Simulation summary

[r2SCAN + T-matrix and Boltzmann transport] wurtzite AlN (No. 186), point defect H_N, +2 charge state, 1 × 10²⁰ defects per cm³, excluding phonon scattering by free carriers (remark: this method missed its lab check on dopants that give free carriers; the defect's scattering is probably a little low): mean phonon-defect scattering rate (2 THz) = 0.48 ns⁻¹, mean phonon-defect scattering rate (3 THz) = 3.3 ns⁻¹, mean phonon-defect scattering rate (4 THz) = 65 ns⁻¹, mean phonon-defect scattering rate (6 THz) = 160 ns⁻¹, mean phonon-defect scattering rate (8 THz) = 130 ns⁻¹, mean phonon-defect scattering rate (12 THz) = 120 ns⁻¹
[r2SCAN] a-In–Ga–Zn–O with cation ratio In:Ga:Zn = 4:1:1, O atom (bonded to 2 In and 1 Ga; 3.91 Å from the defect) at an O vacancy holding two H (charge +2; as one H on metal and a hydroxyl; the missing O was bonded to 4 In; nearest metals In at 2.1 Å, In at 2.2 Å, In at 2.3 Å, In at 2.7 Å and In at 3.6 Å) (remark: such values missed their lab check; a learned potential made the glass; includes a lasting rearrangement of the glass): quadrupole coupling C_Q of ¹⁷O = 3.73 MHz, field-gradient asymmetry η = 0.53
[ωB97M-V//ωB97X-D3(BJ)] gas-phase bond cleavage of the PtCl cation yielding Pt + Cl⁺ (remark: not checked against measurements; includes a large, rough spin-orbit shift; a ground state's spin is unsure): dissociation energy at 0 K = 6.82 eV
[optB88-vdW//rev-vdW-DF2] the reaction Mo(N(CH3)2)4* → Mo(N(CH3)2)3* + N(CH3)2* on Mo(110) precovered with 4.6 NH per nm², 1.75 nm² cell (remark: the same calculation in rev-vdW-DF2 missed its lab check on clean surfaces' barriers; the top lies below the separated reactants or products): activation barrier from the adsorbed reactant = -0.02 eV, energy of the transition state relative to the gas-phase reactant = -2.95 eV, energy of the transition state less that on the clean surface, both relative to the gas = 0.98 eV
[r2SCAN ΔSCF on r2SCAN+rVV10 geometries] pristine TiN (100) facet, C atom (bonded to H, O and C, and to Ti of the surface) of intact adsorbed MeCHO, adsorbed at a surface density of 0.86 × 10¹⁴ per cm² (remark: its lab check passed, but had no case like this): core-level C 1s binding energy (from the Fermi level, calibrated to one measured line) = 284.55 eV
[harmonic transition-state theory on r2SCAN+rVV10//rev-vdW-DF2] CH₂N* dissociation to CH₂* + N* on the (110) face of the γ phase of TiAl, Al-terminated (remark: the same calculation in rev-vdW-DF2 missed its lab check on barriers; the slab's lower magnetic state isn't used): log10 of the forward rate constant in s⁻¹ (200 °C) = -0.1, log10 of the forward rate constant in s⁻¹ (300 °C) = 2.2, log10 of the forward rate constant in s⁻¹ (400 °C) = 3.8, log10 of the backward rate constant in s⁻¹ (300 °C, per site at unit coverages) = -9.2
[one-shot HSE06 on r2SCAN+rVV10 orbitals and geometries] free-standing HfO₂ slab (parent phase: monoclinic P21/c, orientation: (001), cation layers: 6), 2×1 cell, bare, doped with 2 N for O and 1 O vacancy per 53 Å² cell, dopants in the middle layers (remark: not checked against measurements; the k-mesh can miss a band edge): ionisation energy (face with the higher vacuum level) = 7.82 eV, ionisation energy (face with the lower vacuum level) = 7.67 eV, electron affinity (face with the higher vacuum level) = 3.36 eV, electron affinity (face with the lower vacuum level) = 3.21 eV, calculated band gap (counting any surface states) = 4.46 eV
[CCSD(T)//ωB97X-D3(BJ)] the gas-phase dissociation VO(OH) → VO + OH (remark: not checked against measurements; some of this molecule's thresholds have a large triples correction): bond dissociation energy at 0 K = 4.56 eV
[DD-PBE0] substitutional nitrogen impurity (N_O) in amorphous In-Ga-Zn-O of composition In:Ga:Zn = 2:1:1, at the oxygen site bound to zinc at 1.92 and 2.02 Å and to indium at 2.09 and 2.15 Å prior to defect formation (remark: a learned potential made the glass; not checked against measurements, and a related check on crystals missed; a single hole may be bound too weakly; one site in one model): effective correlation energy U = -0.56 eV
[harmonic transition-state theory on RPBE//rev-vdW-DF2] the reaction CH2C* + O* → CHC* + OH* on Rh(211): log10 of the forward rate constant in s⁻¹ (200 °C, per site at unit coverages) = 0.3, log10 of the forward rate constant in s⁻¹ (300 °C, per site at unit coverages) = 2.5, log10 of the forward rate constant in s⁻¹ (400 °C, per site at unit coverages) = 4.0, log10 of the backward rate constant in s⁻¹ (300 °C, per site at unit coverages) = -2.5
[ωB97M-V//ωB97X-D3(BJ)] gas-phase reaction HfCpCl3 + SiF(OSiH3)3 → HfCpCl2F + SiCl(OSiH3)3, second reactant: a molecular model of a fluoride; surface modeled: silica (remark: not checked against measurements; another of the model's groups binds in the highest saddle, which may lie too low): activation enthalpy at 298 K (from separated reactants, singlet path) = 42.9 kJ/mol
[HSE06] interstitial H in non-crystalline Ga-Zn oxide of metal ratio Ga:Zn = 1:5, 28 electron-trapping sites sampled, Fermi level at the CBM (remark: a learned potential made the glass): share of sites whose stable charge is +1 = 100 %